compound & symmetry & case & functional & remark & result \\
\hline
Ba$_4$InO$_8$Sb & Cmmm, #65 & - & Meep, on r2SCAN with the gap of HSE06 & - & metalens zone efficiency at 532 nm 24.7 % \\
Mn$_4$Si$_2$Tb & P4$_2$/mnm, #136 & - & r2SCAN & - & mean atomic volume 16.1 Å³ per atom \\
GeO$_8$Ti$_3$ & C222, #21 & - & HSE06 & - & theoretical direct band gap 3.99 eV; theoretical band-gap energy (incl. SOC) 3.98 eV \\
In3AlP4 & P-43m & - & G0W0 from r2SCAN, with spin-orbit coupling where it matters, at 300 K & - & valence-band density of states mass from G₀W₀ 1.31 m₀ \\
BaCd & Pm-3m, #221 & - & r2SCAN & - & mass per unit volume 5.45 g/cm3; energy above the lowest-energy combination of other phases -24 meV/atom; cohesive energy E$_c$ 1.90 eV per atom; D(E$_F$) 0.71 per eV per atom \\
Ag$_2$Ba$_2$Se$_5$Th & C2/m, #12 & - & HSE06 & - & theoretical E$_{gap}$ 1.70 eV \\
MgP$_2$ & Pna2$_1$, #33 & - & r2SCAN & - & heat of formation -0.48 eV per atom \\
MnO$_4$Sb & P2$_1$/c, #14 & - & r2SCAN & the magnetic order is undecided & magnetization M 0.67 μB per atom \\
AuCN & P6mm, #183 & - & HSE06 & - & theoretical E$_{gap}$ 1.84 eV \\
CoFe$_6$Ge & R-3m, #166 & - & Meep, on r2SCAN & - & wire-grid extinction ratio (ER) at λ = 193 nm 19.8 dB; optical transmission through the wire-grid polarizer (WGP) at 193 nm 27 % \\
OSn$_3$Zr$_5$ & P6$_3$/mcm, #193 & - & the bands' velocities (r2SCAN, with PBEsol's spin-orbit correction) & - & unscreened plasma frequency (r2SCAN, spin-orbit corrected where applicable) 2.77 eV \\
Zr2Ga3 & Fdd2 & (111) surface & r2SCAN+rVV10 & - & surface formation energy 2.00 J/m2 \\
BaO$_3$ & Aea2, #41 & - & PBE0 & - & total (electronic + ionic) dielectric constant 9.6 \\
Co3Al2B2 & Cmmm & - & r2SCAN, at 300 K with vibrations & - & phonon-corrected volume V at 300 K from the r2SCAN meta-GGA 9.78 Å³ per atom \\
InSbSe & Pnma & - & HSE06 & - & theoretical E$_{gap}$ 1.45 eV \\
MgO$_5$Te$_2$ & Pbcn, #60 & - & PBE0 & - & ion-clamped dielectric constant 3.85; lowest zone-center optical phonon frequency 42 cm-1; ω$_{max}$(Γ) with LO–TO splitting 834 cm-1 \\